tetragonal (P42/nmc) Hf0.5Zr0.5O2 with N on 3.12% of the anion sites and compensating vacancies on 1.56% of the O sites, clamped to the polar phase's (001) plane at 0% biaxial strain, in its own lowest orientation, one quasi-random Hf16Zr16O61N2 cell
functional: DFT-LDA
remark: not checked against measurements
theoretical VBM–CBM gap (counting any defect levels): 3.69 eV